At the r2SCAN+rVV10 level, the (31-3) surface of ScAl3N4 in Cm shows a surface energy per unit area of 2.12 J/m^2. At the DFT-r2SCAN level, a (2 0 1)-oriented surface of Cd2InO2(BO3) in Pbam (remark: may be polar) shows a surface energy per unit area of 0.97 J/m^2.